DFT results

When the etch step H(g) → H (on its neighbour O), with none of the surface's bonds parted, though O-Si is stretched to 2.3 Å (the first reaction of H• near the Si-O back bond of (*O)2(*S)SiF; S in place of one of the site's O neighbours) on α-cristobalite SiO2(101) with 4.9 single silanols per nm² (1.63 nm² cell) is calculated with r2SCAN+rVV10 (remark: this method missed its lab check on barriers; another bond may react more easily; semilocal DFT tends to lower or remove radicals' barriers), the activation energy E$_a$, referenced to the adsorbed state is 1.45 eV, the ΔE$_{TS}$ (relative to the separated reactants) is 1.37 eV, the reverse activation barrier, E$_a$,rev is 0.65 eV and the largest cumulative energy rise between any state and a later one on the reaction pathway is 1.45 eV.